DFT results

amorphous InGaZnO4 of low density (5.53 g/cm³), O atom (bonded to 1 In, 1 Ga and 1 Zn at 1.80 to 2.14 Å), defect-free, quenched sample 1
functional: HSE06 on r²SCAN geometries
remark: such values missed their lab check; a learned potential made the glass
quadrupole coupling C_Q of ¹⁷O: 5.21 MHz